DFT results

Task: estimate the r²SCAN result for a Zn atom (bonded to 4 O; 3.62 Å from the defect) at an O vacancy (charge 0; the missing O was bonded to 1 In, 1 Ga and 1 Zn; nearest metals In at 1.4 Å, Ga at 1.4 Å, Zn at 2.6 Å, Zn at 3.4 Å and Zn at 3.5 Å) in low-density a-InGaZnO₄ (ρ = 5.24 g/cm³) (remark: such values missed their lab check; a learned potential made the glass).
Answer: electric quadrupole interaction constant C_Q(⁶⁷Zn) 37.9 MHz and asymmetry parameter η of the electric field gradient tensor 0.46